amorphous SiO2 with 4.1 OH per nm², reaction O-H* + SiMe2(NMe2)2 → O-SiMe2(NMe2)* + HNMe2 (SiMe2(NMe2)2 = bis(dimethylamino)dimethylsilane), 1.45 nm² cell, gas at 10 Pa; transition-state theory on rev-vdW-DF2//r²SCAN+rVV10 (remark: this method missed its lab check on sticking probabilities; one patch of a glass that a learned potential made; the slab has a lower form); log10(r_net / s⁻¹) per site at 150 °C, competing reactions neglected: 1.4; log10(r_net / s⁻¹) per site at 250 °C, competing reactions neglected: 0.2; log10(r_net / s⁻¹) per site at 350 °C, competing reactions neglected: -0.6; log10(r_net / s⁻¹) per site at 450 °C, competing reactions neglected: -1.2